Calculated properties

(111) facet of In$_{2}$O$_{3}$ in the bixbyite structure, hydroxylated to 3.4 bridging OH per nm², surface O atom (bonded to H and In, and to In of the adsorbate; accepting an H bond from O, donating an H bond to O; 0.9 Å above the adsorbate-free surface's top heavy atom) beside the adsorbed product of the step O-InMe2* + O3 → O-InMe(CH2-OOOH)* (earlier: InMe3 binds at O-H and loses Me as CH4), coverage 0.56 per nm² by HSE06 ΔSCF on r2SCAN+rVV10 geometries (remark: its lab check passed, but had no case like this; the product may have lower forms) => O 1s binding energy (referenced to the vacuum level of the adsorbate-free surface, calibrated to one measured line) 535.97 eV, E$_{B}$(O 1s) − E$_{B}$(substrate O 1s) 2.15 eV
wurtzite AlN (P63mc), Hf on Al's site, charge 0, spin 1/2, about Cs symmetry, nucleus: Hf with 5 N at 2.02 to 2.94 Å, part of the defect and with the most spin by r2SCAN on HSE06 geometries => atomic spin population (Voronoi partitioning) 0.318 electrons
(0001) surface of GaN with an Cl : top-Ga ratio of 3 : 4, reaction Ga(SCH3)* + Cl* + CH3SH(g) → Ga(SCH3)2* + HCl(g) at a top Ga atom (originally bonded to 3 N and 2 Cl), 1.05 nm² cell by r2SCAN+rVV10 (remark: not checked against measurements; a state may be metastable; the polar slab has an unscreened field) => ligand-uptake reaction energy 0.14 eV
Si, pair made of a substitutional S atom and a substitutional S atom, charge +1, spin 1/2, about D3d symmetry, nucleus: Si with 4 Si at 2.35 to 2.36 Å, 3.86 Å from the atom with the most spin, mean of 6 alike by DD-PBE0 on HSE06 geometries (remark: probably depends on the cell's size; sensitive to the k-mesh) => atomic spin population (Voronoi partitioning) 0.006 electrons